Computed values

MS-PBEl predicts that TaHfInC (P-3m1) has a V/N of 16.4 Å3/atom.

optB86b-vdW+U gives anti-Ruddlesden-Popper Sr₄Sb₂O an electron effective mass of 0.20 m_0.

PET-OMAD-S (machine-learned potential) predicts that CdHg₃S₃Se (R3m) has a single-crystal elastic constant C44 of 12.68 GPa, a Poisson's ratio (Hill) of 0.379, a longitudinal sound speed in the polycrystalline material of 3.262 km s⁻¹, a polycrystalline shear wave velocity of 1.439 km s⁻¹ and an elastic-constant Debye temperature TD of 163.2 K.

PBEsol+DMFT gives AlNi (R-3m) a largest local d moment surviving at long times in the paramagnet of 0.045 μB, a largest instantaneous d-electron local moment of 0.961 μB and a quasiparticle mass enhancement of 1.213.